Formula, Symmetry, System, Functional, Remark, Result, measured
TiRu, Pm-3m, on the lattice of HfRu, r2SCAN meta-GGA, -, C44 55.88 GPa; Poisson's ratio (Voigt–Reuss–Hill average) 0.224; longitudinal wave velocity of the polycrystalline aggregate 5.412 km/s; transverse elastic wave velocity in the polycrystal 3.228 km/s; Debye characteristic temperature from elastic data 415.6 K, -
delta-SnAu, "P63/mmc, no. 194", -, PET-OMat-S (machine-learned potential), -, C44 20.48 GPa; Poisson's ratio (Voigt–Reuss–Hill average) 0.369; longitudinal wave velocity of the polycrystalline aggregate 2.901 km/s; transverse elastic wave velocity in the polycrystal 1.323 km/s; Debye characteristic temperature from elastic data 154.2 K, "Poisson's ratio = 0.3 (δ, polycrystal, resonance)"
Co8NbTa2Ti, "R3m, no. 160", -, MACE-MPA-0 (machine-learned potential), -, C44 68.49 GPa, -
Hg5S4Te, "I-4m2, no. 119", -, Stillinger-Weber (force field), -, C44 25.74 GPa; Poisson's ratio (Voigt–Reuss–Hill average) 0.352; longitudinal wave velocity of the polycrystalline aggregate 3.353 km/s; transverse elastic wave velocity in the polycrystal 1.601 km/s; Debye characteristic temperature from elastic data 179.6 K, -
MoCrN2, "R-3m, no. 166", -, MACE-MPA-0 (machine-learned potential), not the ground state; doubtful: it relaxed to a cell whose proportions differ from the given one's by over 8%, C44 120.5 GPa; Poisson's ratio (Voigt–Reuss–Hill average) 0.324; longitudinal wave velocity of the polycrystalline aggregate 6.668 km/s; transverse elastic wave velocity in the polycrystal 3.405 km/s; Debye characteristic temperature from elastic data 533.9 K, -
Pb4HgCo, "I422, no. 97", -, SevenNet-0 (machine-learned potential), -, C44 3.33 GPa; Poisson's ratio (Voigt–Reuss–Hill average) 0.442; longitudinal wave velocity of the polycrystalline aggregate 2.214 km/s; transverse elastic wave velocity in the polycrystal 0.715 km/s; Debye characteristic temperature from elastic data 81.89 K, -
TaZnLi2O4, "P-6m2, no. 187", -, PET-OMat-S (machine-learned potential), -, C44 65.12 GPa, -
Ba2TiPbO6, P4/mmm, -, SevenNet-0 (machine-learned potential), -, C44 73.48 GPa, -